Computed values

When the ionizing electron–BCl2(OH2) collision in the gas phase that yields the BCl2 cation, a neutral H2O fragment and 2 free electrons is calculated with B2GP-PLYP-D3(BJ)//ωB97X-D3(BJ) (remark: not checked against measurements), the thermochemical threshold at 0 K is 7.57 eV.